{"formula": "SrPtAl3", "sg": "I4mm", "xc": "r²SCAN", "clean-limit coherence length (r2SCAN) [nm]": 5990, "λ_L (clean limit, r2SCAN) [nm]": 42, "λ_ep⟨(ħω)²⟩ [meV²]": 188.8, "Allen-Dynes logarithmic average frequency ω_ln calculated with the r2SCAN functional [meV]": 16.5}